First-principles data

* rubidium chloride (RbCl3) in #166: DFT-LDA calculated lowest direct band-gap energy E_dir 2.847 eV
* strontium calcium bismuth oxide (SrCaBi2O6) in #146: r2SCAN+D3(BJ)-ATM mean electronic dielectric constant ε_∞ 4.575, directionally averaged long-wavelength refractive index 2.139, linear birefringence (e-ray index minus o-ray index) 0.025
* hafnium titanium niobium nitride (Hf2TiNbN4) in #10: MACE-MPA-0 (machine-learned potential) bulk modulus B_0 270 GPa
* PtN2O2 in #166: rev-vdW-DF2 bulk modulus B_0 45 GPa